The (510) surface of Al3Fe7 [C2/m, #12] (slab: large) was studied in learned potential, on a structure that it relaxed and DFT didn't, where its ΔE_O* (MLFF energy and relaxation, not DFT-relaxed) equals -1.095 eV.